[PET-OMat-S (machine-learned potential)] Ir5Pd (P4/mmm): shear modulus (Hill average) = 162.3 GPa, Young's modulus (Hill average) = 411.0 GPa, elastic constant C11 = 549.3 GPa, elastic constant C12 = 143.2 GPa, elastic constant C13 = 204.9 GPa, elastic constant C33 = 437.1 GPa
[hybrid DFT (HSE06)] SbNO (I212121), -3% [001] uniaxial strain: theoretical smallest direct gap = 2.915 eV, hole mass (harmonic mean over directions) = 3.341 m_e, energy relative to the unstrained cell = 1.111 meV/atom, uniaxial stress, positive in tension = -0.559 GPa
[PET-OMat-S (machine-learned potential)] HgZn3Se3Te (P3m1): bulk modulus = 47 GPa
[r²SCAN+D3(BJ)-ATM] H8NC3Cl (P21/c), +1.2% [010] uniaxial strain: lowest optical phonon at the zone centre (negative if imaginary) = 32.49 cm⁻¹, mean electronic relative permittivity = 2.487, long-wavelength refractive index (mean over directions) = 1.577
[optB86b-vdW] Pd5Ag2Se (I4mm): energy of formation = -0.06 eV per atom
[DFT (r2SCAN)] Cs2CaCu2S4 (C2/m): theoretical band gap = 0.00 eV
[AM05] In3Al3P2As4 (P3m1): volume = 25.0 Å³ per atom
[DFT (r2SCAN)] WO3 (R-3c) (remark: doubtful: two programs disagree under PBEsol): lattice constant c = 13.19 Å
[hybrid DFT (HSE06)] CaAgBi (P63mc), external pressure of 6 GPa: theoretical band gap = 0.15 eV
[GW (G0W0 from r²SCAN)] orthorhombic barium silicide (Pnma): theoretical band gap = 1.46 eV [experimental value: band gap = 1.3 eV (orthorhombic BaSi2 type, 300 K, indirect)]
[DFT (LDA)] NbW3S7Se (P3m1) (remark: doubtful: it includes the strain energy of another functional's geometry): energy of formation = -1.02 eV per atom
[DFT (r2SCAN)] Ir2Rh4Al3Cd3 (Pmmm): volume = 14.8 Å³ per atom
[PET-MAD-S 1.6 (machine-learned potential)] Ti2VNi3 (R-3m), +2% [1-100] uniaxial strain: volume = 12.9 Å³ per atom
[MS0] Pb3SrTa2S9 (P-3m1): theoretical smallest direct gap = 0.987 eV
[MACE-MPA-0 (machine-learned potential)] Zn2InPN4 (I-4): volume = 11.9 Å³ per atom
[RPA@r²SCAN] V4ZnC2As (P-6m2): energy of formation = -0.47 eV per atom
[DFT (PBEsol)] Sc4CoCu3 (P4/mmm), (001) in-plane biaxial strain of -2.4%: lattice constant a = 3.086 Å, lattice constant c = 13.26 Å, density = 5.647 g/cm³, mean distance to the nearest neighbour = 2.724 Å, shortest distance from Co to its first shell of neighbours = 2.667 Å, longest distance from Co to its first shell of neighbours = 2.667 Å
[HSEsol] ordered In0.8Al0.2P0.8Sb0.2 (Imm2), external pressure of 1 GPa: onset of strong absorption (10 per μm) = 2.519 eV, reflectance at 589 nm = 30.84 %, refractive index at 589 nm = 3.476, refractive index at 193 nm = 1.409, extinction coefficient at 193 nm = 2.608
[DFT (r2SCAN)] dipalladium silicide (P63/mmc), external pressure of 20 GPa: density of states within about 0.2 eV of the Fermi level = 0.373 states/eV per atom
[hybrid DFT (HSE06)] RhRu5 (Cmmm): elastic Debye temperature = 597.2 K
[hybrid DFT (HSE06)] AgMnTiS4 (Imma), under biaxial strain of +3% in the (001) plane, other dimensions fixed: net moment = 0.00 μB per atom
[PET-OMat-S (machine-learned potential)] Sc6IrCo (I4/mmm): lowest optical phonon at the zone centre (negative if imaginary) = 113.6 cm⁻¹
[hybrid DFT (HSE06)] CsAlAsH (P3m1), under biaxial strain of +2.4% in the (0001) plane, other dimensions fixed: theoretical smallest direct gap = 2.360 eV, hole mass (harmonic mean over directions) = 1.074 m_e, energy relative to the unstrained cell = 8.802 meV/atom, mean in-plane stress, positive in tension = 2.245 GPa
[DFT (PBEsol)] Sc4PtNi2In (R-3m): elastic constant C33 = 176.6 GPa, elastic constant C44 = 28.52 GPa, Poisson's ratio (Hill average) = 0.358, longitudinal speed of sound in a polycrystal = 4.700 km/s, transverse speed of sound in a polycrystal = 2.208 km/s, elastic Debye temperature = 285.2 K